Calculations on Al-terminated NiAl(100) with adsorbed Al(CH<sub>3</sub>CH(CH<sub>2</sub>)CH<sub>3</sub>)2(CH<sub>2</sub>CHCH<sub>2</sub>) with detailed balance with unit sticking on rev-vdW-DF2 (remark: this method missed its lab check on binding energies) yield a common logarithm of the desorption rate coefficient k<sub>des</sub> in s⁻¹ at 200 °C of -13.4, a common logarithm of the desorption rate coefficient k<sub>des</sub> in s⁻¹ at 300 °C of -7.6 and a common logarithm of the desorption rate coefficient k<sub>des</sub> in s⁻¹ at 400 °C of -3.6.
Calculations on AlCp adsorbed on Al-terminated Ni2Al3(10-11) with detailed balance with unit sticking on optB88-vdW//rev-vdW-DF2 (remark: the same calculation in rev-vdW-DF2 missed its lab check on binding energies) yield a common logarithm of the desorption rate coefficient k<sub>des</sub> in s⁻¹ at 200 °C of -1.4, a common logarithm of the desorption rate coefficient k<sub>des</sub> in s⁻¹ at 300 °C of 1.6 and a common logarithm of the desorption rate coefficient k<sub>des</sub> in s⁻¹ at 400 °C of 3.6.
With detailed balance with unit sticking on r2SCAN+rVV10//rev-vdW-DF2, we obtain for cyclo[C(CH3)CH2CH2CH2CH] adsorbed on Si-terminated HfSi(210) (axes b < c < a) (remark: the same calculation in rev-vdW-DF2 missed its lab check on binding energies) a common logarithm of the desorption rate coefficient k<sub>des</sub> in s⁻¹ at 200 °C of 7.0, a common logarithm of the desorption rate coefficient k<sub>des</sub> in s⁻¹ at 300 °C of 8.7 and a common logarithm of the desorption rate coefficient k<sub>des</sub> in s⁻¹ at 400 °C of 9.9.
Calculations on Al(C2H5)I2 adsorbed on Al-terminated D023-ZrAl3(110) with detailed balance with unit sticking on optB88-vdW//rev-vdW-DF2 (remark: the same calculation in rev-vdW-DF2 missed its lab check on binding energies; some starts fell apart, so it may be short-lived) yield a common logarithm of the desorption rate coefficient k<sub>des</sub> in s⁻¹ at 200 °C of -4.6, a common logarithm of the desorption rate coefficient k<sub>des</sub> in s⁻¹ at 300 °C of -0.7 and a common logarithm of the desorption rate coefficient k<sub>des</sub> in s⁻¹ at 400 °C of 2.0.
Calculations on HCN adsorbed on Rh(100) with detailed balance with unit sticking on RPBE//rev-vdW-DF2 (remark: the same calculation in rev-vdW-DF2 missed its lab check on binding energies) yield a common logarithm of the desorption rate coefficient k<sub>des</sub> in s⁻¹ at 200 °C of 2.5, a common logarithm of the desorption rate coefficient k<sub>des</sub> in s⁻¹ at 300 °C of 5.1 and a common logarithm of the desorption rate coefficient k<sub>des</sub> in s⁻¹ at 400 °C of 6.8.
Calculations on EtCpH on Ir(100) (EtCpH: 1-ethylcyclopentadiene) with detailed balance with unit sticking on RPBE//rev-vdW-DF2 (remark: the same calculation in rev-vdW-DF2 missed its lab check on binding energies) yield a common logarithm of the desorption rate coefficient k<sub>des</sub> in s⁻¹ at 200 °C of 5.8, a common logarithm of the desorption rate coefficient k<sub>des</sub> in s⁻¹ at 300 °C of 8.2 and a common logarithm of the desorption rate coefficient k<sub>des</sub> in s⁻¹ at 400 °C of 9.8.
Calculations on Al(N(CH3)2)3 adsorbed on Al/Cu-terminated η2-CuAl(001) (axes b < c < a) with detailed balance with unit sticking on RPBE//rev-vdW-DF2 (remark: the same calculation in rev-vdW-DF2 missed its lab check on binding energies) yield a common logarithm of the desorption rate coefficient k<sub>des</sub> in s⁻¹ at 200 °C of 5.6, a common logarithm of the desorption rate coefficient k<sub>des</sub> in s⁻¹ at 300 °C of 7.9 and a common logarithm of the desorption rate coefficient k<sub>des</sub> in s⁻¹ at 400 °C of 9.5.
Calculations on CH3CH(CH3)NCHCH3 adsorbed on Co/Si-terminated CoSi2(110) with detailed balance with unit sticking on rev-vdW-DF2 (remark: this method missed its lab check on binding energies) yield a common logarithm of the desorption rate coefficient k<sub>des</sub> in s⁻¹ at 200 °C of 1.5, a common logarithm of the desorption rate coefficient k<sub>des</sub> in s⁻¹ at 300 °C of 4.4 and a common logarithm of the desorption rate coefficient k<sub>des</sub> in s⁻¹ at 400 °C of 6.5.